DFT results

Formula & Space group & Theory & Result \\
\hline
LiCuSc2Se4 & C2/m & r2SCAN+rVV10 & formation enthalpy -1.52 eV/atom \\
Co2MnTiC & P4/mmm & r²SCAN & crystal density 6.75 g/cm3; cohesive energy (E_coh) 5.27 eV/atom; DOS at the Fermi level 0.58 per eV per atom \\